First-principles data

Task: estimate the DFT (LDA) result for Nb2WMoS8 [Cm] (-2.4% biaxial strain in the (100) plane) (remark: doubtful).
Answer: density of states within about 0.4 eV of the Fermi level 0.442 states/eV per atom

Task: estimate the PBE+D3(BJ) result for TaTi3S8 [P-3m1].
Answer: density of states within about 0.4 eV of the Fermi level 0.286 states/eV per atom